Computed values

When Ce₂W₂Si₂C [C2/m] is calculated with r2SCAN, the volume is 19 Å3/atom.